Task: estimate the r²SCAN result for a freestanding (10-10) thin film (t = 2.99 nm) of Al3Pt2 (space group P-3m1, No. 164) (thickness 25 atomic layers, two Al-terminated surfaces, T = 300 K, I ∥ [1-210], resolved by atomic-sphere weights).
Answer: percentage of ballistic conductance due to states more than 75% localized within 5 Å of the surface 0.0 %

Q: What does r²SCAN give for a freestanding (111) thin film (t = 2.99 nm) of HfN (space group Fm-3m, No. 225) (thickness 23 atomic layers, two Hf-terminated surfaces, T = 300 K, I ∥ [10-1], resolved by atomic-sphere weights) (remark: a slightly lower magnetic state may exist)?
A: The percentage of ballistic conductance due to states more than 75% localized within 5 Å of the surface is 21 %.